First-principles data

## HfTi2Ir3 [P4/mmm]
r2SCAN results
imaginary part of the interband dielectric function at 0.5 eV: 65
imaginary part of the interband dielectric function at 0.75 eV: 49
imaginary part of the interband dielectric function at 1 eV: 25
imaginary part of the interband dielectric function at 1.25 eV: 24
imaginary part of the interband dielectric function at 1.5 eV: 22
imaginary part of the interband dielectric function at 2 eV: 28

## Y4Ru3Pd [P4/mmm, tetragonal]
r2SCAN results
imaginary part of the interband dielectric function at 0.5 eV: 47
imaginary part of the interband dielectric function at 0.75 eV: 31
imaginary part of the interband dielectric function at 1 eV: 29
imaginary part of the interband dielectric function at 1.25 eV: 21
imaginary part of the interband dielectric function at 1.5 eV: 17
imaginary part of the interband dielectric function at 2 eV: 11